HISS gives interstitial F in amorphous In-Ga-Zn oxide (In:Ga:Zn = 3:1:1) (at a site where it rests at charge -1 as a fluoride ion, with F bonded to In at 2.24 Å, In at 2.35 Å, In at 2.47 Å, Fermi level at the conduction band minimum, against ½F2) (remark: a learned potential made the glass; not checked against measurements; one site in one model) an E$_{form}$, charge state -1 of -3.71 eV. r²SCAN+rVV10 gives the reaction B-N + H2S → B-SH + H-N of one molecule with one B-N bond in a-BN with sp² hybridization (breaking one 1.48 Å bond picked so that both TS and product lie low in energy, where the target B has 3 bonds to N and the outgoing N has 3 to B, the breaking one meeting the others at 102° and 143°) (remark: this method missed its lab check on reaction energies; the glass is a bond-switching model; other bonds change too) a change in Gibbs free energy on reaction at 1 bar per gaseous species and 25 °C of -1.34 eV, a change in Gibbs free energy on reaction at 1 bar per gaseous species and 400 °C of -0.69 eV and a change in Gibbs free energy on reaction at 1 bar per gaseous species and 900 °C of 0.13 eV. transition-state theory on HSE06-D3(BJ)//r²SCAN+rVV10 with a CCSD(T) cluster correction predicts that the reaction Ge-O-H* + SiCl4 → Ge-O-SiCl3* + HCl (next cycle's ligand exchange; following O-H* + GeCl4 → O-GeCl3* + HCl and then O-GeCl3* + H2O → O-GeCl2(OH)* + HCl and then O-GeCl2(OH)* + H2O → O-GeCl(OH)2* + HCl and then O-GeCl(OH)2* + H2O → O-Ge(OH)3* + HCl; the grafted Ge is bonded to one O of the surface) on (101) face of α-cristobalite (SiO$_{2}$) bearing 4.9 single silanols (≡Si–OH) per square nanometre (cell area 1.63 nm²) (remark: r2SCAN+rVV10 missed its lab check on barriers; a lower path may exist) has a common logarithm of the reaction rate in s⁻¹ per open site under 1 Torr of reactant gas at 100 °C of -5.2, a common logarithm of the reaction rate in s⁻¹ per open site under 1 Torr of reactant gas at 200 °C of -3.9, a common logarithm of the reaction rate in s⁻¹ per open site under 1 Torr of reactant gas at 300 °C of -2.9, a common logarithm of the reaction rate in s⁻¹ per open site under 1 Torr of reactant gas at 400 °C of -2.3, a decadic logarithm of the unimolecular rate constant (s⁻¹) for reaction of the adsorbed complex at 100 °C of 0.0 and a decadic logarithm of the unimolecular rate constant (s⁻¹) for reaction of the adsorbed complex at 200 °C of 2.5. HSE06 (relaxed in HSE06) + transition-state theory with r²SCAN prefactors predicts that interstitial H in amorphous In-Sn-O with an In/Sn atomic ratio of 5/1 (averaged over samples) (remark: a learned potential made the glass; the activation energy is too high, to judge by measurements on In-Ga-Zn oxides) has an E$_{a}$ of defect diffusion in charge state +1, 100–400 °C of 1.30 eV. ωB97M-V/SMD//B3LYP-D4 with no outer waters predicts that aqueous-phase [WF$_{4}$(H$_{2}$O)$_{2}$] (octahedral coordination, spin triplet) has a HOMO energy level (E$_{HOMO}$) of -8.041 eV, a LUMO energy (may be a diffuse state) of 0.381 eV, a continuum solvation free energy ΔG$_{solv}$ of -142.5 kJ/mol and a magnitude of the dipole moment of 2.18 D. LAK on r²SCAN geometries gives an O atom (bonded to 3 In and 1 Zn; 3.40 Å from the defect) at interstitial H (charge -1; as a hydroxyl; nearest metals In at 2.6 Å, Zn at 2.6 Å, Zn at 2.6 Å, In at 2.7 Å and In at 2.8 Å) in amorphous In-Ga-Zn-O (In:Ga:Zn = 2:1:2) (remark: such values missed their lab check; a learned potential made the glass; it may ionize in a larger cell; metals trap two of the electrons, and in HSE06 such forms are almost never as stable as charge +1) a ¹⁷O NMR quadrupolar coupling parameter C_Q of -3.32 MHz. HSE06 gives a substitutional Ti impurity at the Mg site in Zn$_{3}$MgSe$_{4}$ in P-43m, No. 215 (ordered alloy, chemical potentials referenced to the elemental phases) (remark: a hybrid suits this metal reservoir poorly; not checked against measurements) a formation energy with the Fermi level at midgap of 0.54 eV, a thermodynamically stable charge state at E$_{F}$ = E$_{VBM}$ + E$_{g}$/2 of 1 e, a defect formation energy ΔH$_{D}$,q (q = +2, E$_{F}$ = E$_{V}$) of -1.26 eV, a defect formation energy ΔH$_{D}$,q (q = +1, E$_{F}$ = E$_{V}$) of -0.78 eV and a defect formation energy ΔH$_{D}$,q (q = 0, E$_{F}$ = E$_{V}$) of 0.78 eV. ωB97M-V//r²SCAN+rVV10 predicts that the reaction Ga(Me2amd)* + 2 F* → Ga vacancy + GaF2(Me2amd)(g) (Me2amd = N,N'-dimethylacetamidinate) at a top Ga atom (originally bonded to 5 F) on GaF$_{3}$ in the amorphous phase (1.39 nm² supercell) (remark: not checked against measurements; one site of one small amorphous model) has an energy required for desorption of the etch product of 3.05 eV. r²SCAN predicts that Y-doped Σ5 (310)[001] symmetric tilt grain boundary of bcc Mo (solute swapped for a Mo atom 1.2 Å from the plane of the boundary, one per 0.78 nm² of boundary area) (remark: this method missed its lab check) has a segregation energy relative to a substitutional site in bulk Mo (negative = favorable segregation) of -0.62 eV. r²SCAN on HSE06 geometries gives a substitutional Te impurity at the P site paired with a H interstitial in zinc-blende gallium phosphide in F-43m, No. 216 (charge +1, spin 1/2, about Cs symmetry, nucleus: H with 1 P at 1.50 Å, part of the defect, 4.13 Å from the atom with the most spin) (remark: this charge is never the stable one) an isotropic component of the ¹H hyperfine tensor of 420 MHz, an axial component b of the ¹H hyperfine tensor (with A∥ = a + 2b) of 1.06 MHz and a ∫(ρ↑ − ρ↓) dV over the atom's Voronoi cell of 0.200 electrons. DD-PBE0 on HSE06 geometries gives a substitutional Zr impurity at the Hf site paired with an O interstitial in o-hafnium oxide in Pca2$_{1}$, No. 29 (charge +1, spin 1/2, about C1 symmetry, nucleus: Zr with 8 O at 2.05 to 2.30 Å, part of the defect, 2.2 Å from the atom with the most spin) (remark: this charge is never the stable one; the isotropic part is numerically unsure by about 3 MHz; the electron may be partly the host's own; the isotropic part lacks core polarization) an isotropic hyperfine parameter a for zirconium-91 of 5.01 MHz. HSE06 on r²SCAN geometries gives an O atom (bonded to 1 In and 2 Zn; to 1 In and 3 Zn without the defect; 3.54 Å from the defect) at an O vacancy holding one H (charge +1; as H on metal; the missing O was bonded to 2 In and 1 Zn; nearest metals Zn at 1.8 Å, In at 2.1 Å, In at 2.6 Å, In at 3.7 Å and Zn at 3.8 Å) in amorphous InZnO_x (In/Zn = 2/1) (remark: such values missed their lab check; a learned potential made the glass; includes a lasting rearrangement of the glass) a ¹⁷O NMR quadrupolar coupling parameter C_Q of 2.31 MHz. r²SCAN + Landauer transport predicts that the S-decorated (20-21)[1-210] symmetric tilt grain boundary in hcp Ru (substitutional at Ru site, 4.18 solute atoms/nm²) (remark: this method missed its lab check on pure metals' clean boundaries; may not be converged) has a segregation-induced change in GB specific resistance of 0.233 fΩ m², an ASR (area-specific resistance) of 0.699 fΩ m², a mean electron reflection probability of 51.2 % and an area-normalized Landauer conductance of 0.7327 ×10¹⁵ S/m². rev-vdW-DF2 gives AlI$_{3}$(ads) → AlI$_{2}$(ads) + I(ads) on Me-amd-precovered (2.5 nm⁻²) Al/Sc-terminated Al$_{3}$Sc(111) (2.03 nm² cell, Me-amd: N,N'-dimethylacetamidinate) an Al-I bond length in the transition state (breaking bond) of 3.26 Å, a transition-state imaginary-mode wavenumber with immobile slab atoms, sign dropped of 23 1/cm, a Bader charge on the adsorbate in the transition state (net) of -1.26 e and a ΔZPE‡ (forward) of -0.01 eV. ωB97X-D3(BJ) gives the gas-phase reaction ReCl$_{5}$ + N$_{2}$H$_{4}$ → Re(NH$_{2}$NH)Cl$_{4}$ + HCl a R_Re–Cl (reacting bond in reactant 1) of 2.29 Å, a MBO of the reacting Re–Cl bond in reactant 1 of 1.04, a net charge on the Re atom in reactant 1 by Hirshfeld partitioning of 0.46 e, a length of the reacting H–N bond in the second reactant of 1.02 Å and a Mayer bond order in reactant 2 of the H–N bond involved in the reaction of 0.99. r²SCAN+rVV10 gives the reaction H2S(g) → SH* + H* (dissociative adsorption; SH goes to the In atom and H to the Sb atom) at two bonded surface atoms (bare In and bare Sb) on clean (110)-oriented InSb surface (1.80 nm² supercell) (remark: this method missed its lab check on barriers) an E$_{a}$ from the adsorbed state of 1.07 eV, a transition-state energy relative to the separated reactants of 0.36 eV and a reverse barrier of 0.65 eV. PBE0-D3(BJ)//ωB97X-D3(BJ) predicts that the ligand redistribution TiH$_{2}$Cl$_{2}$(g) + BH$_{3}$(g) → TiH$_{3}$Cl(g) + BH$_{2}$Cl(g) (remark: not checked against measurements) has an enthalpy change from reactants to products at 298 K of 107.1 kJ/mol. rev-vdW-DF2 gives an ordered monolayer of the phosphonic acid C11H25O3P (R-PO(OH)2 → RPO3H* + H*, R = undecyl, H* on a surface anion) on pristine (110) surface of rutile TiO$_{2}$ (coverage 5.23 molecules nm⁻², 2 per surface cell) (remark: not checked against measurements; sensitive to the slab's thickness; not every molecule is bonded to the surface; protons moved, so the layer isn't quite the equation's product) a per-molecule reaction energy ΔE$_{r}$ (from the uncoated surface and gaseous reactant, ΔE$_{r}$ < 0 favorable) of -2.69 eV and a monolayer formation energy per unit area from the uncoated surface and the gas (negative if favourable) of -14.1 eV/nm². optB88-vdW//rev-vdW-DF2 gives the decomposition of AlH(CH$_{3}$)$_{2}$* to AlH(CH$_{3}$)* + CH$_{3}$* on the (110) face of IrAl terminated by both aluminum and iridium and carrying 3.9 Al adatoms per square nanometer (supercell area of 1.02 nm²) (remark: this method puts whole depositions too far uphill; it may split as it lands; an adsorbed state may be short-lived) a ΔE$_{rxn}$ (species adsorbed separately) of -1.11 eV. LAK on r²SCAN geometries predicts that an In atom (neighbours O at 2.13, 2.16, 2.20, 2.25 and 2.28 Å; H at 1.78 Å; nearest metal In at 3.21 Å; 1.78 Å from the defect) at an O vacancy holding two H (charge 0; as two H on metals; the missing O was bonded to 3 In; nearest metals In at 2.1 Å, In at 2.2 Å, In at 2.2 Å, In at 3.0 Å and In at 3.4 Å) in amorphous In-Ga-Zn oxide (In:Ga:Zn = 4:1:1) (remark: such values missed their lab check, which had only other elements; a learned potential made the glass) has a nuclear quadrupole interaction constant C_Q(¹¹⁵In) of -279 MHz and an electric field gradient asymmetry parameter of 0.46. ωB97M-V/SMD//B3LYP-D4 predicts that the aqueous cleavage of the Ge-Ge bond of GeH(GeH$_{3}$)$_{2}$-GeH$_{3}$ (a cluster model of germanium) by HF with H$_{3}$O⁺ (microsolvated with 3 more H2O, 1 mol/L etchant, pre-formed etchant complex, dissociative pathway) (remark: this method missed its lab check; a structure keeps a stray imaginary mode) has a reactant complex (RC) electronic energy relative to infinitely separated reactants of -27.2 kJ/mol. DD-PBE0 on HSE06 geometries predicts that a substitutional Mg impurity paired with a substitutional S impurity in carbon in Fd-3m, No. 227 (charge -1, spin 1/2, about Cs symmetry, nucleus: C with 3 C at 1.50 to 1.52 Å and 1 S at 1.84 Å, 1.84 Å from the atom with the most spin) (remark: this charge is never the stable one; probably depends on the cell's size) has an isotropic ¹³C hyperfine coupling constant of 175 MHz, a dipolar ¹³C hyperfine coupling constant T (A∥ = a$_{iso}$ + 2T) of 16.4 MHz and a ∫(ρ↑ − ρ↓) dV over the atom's Voronoi cell of 0.153 electrons. RPBE//r²SCAN+rVV10 predicts that the etch step (*N)2(*NH)Zr(NH2) + HF(g) + H2O(g) → (*N)2(*NH)ZrF + H2O(g) + NH3(g) (HF replacing NH2, with H2O as the proton's relay; Zr in place of the reacting Si atom; the site also has a dative bond to *NH) on β-Si$_{3}$N$_{4}$(0001) slab capped with 6.0 NH$_{2}$/nm² and 6.0 NH/nm² (cell area 1.50 nm²) (remark: not checked against measurements) has a ΣE(isolated products) − ΣE(isolated reactants) of -1.52 eV, a reaction energy from separated reactants to adsorbed products of -1.91 eV and a product desorption energy (total for both gas molecules) of 0.39 eV. r²SCAN gives amorphous Ni$_{55}$W$_{45}$ with one Ni atom replaced by Ga (site-averaged) (remark: not checked against measurements; a learned potential made the glass; some hops end in hardly any well; only 2 sites gave a value; sites were chosen for an easy hop of the host's atom) an E$_{m}$ into a neighbouring V_Ni of 0.88 eV.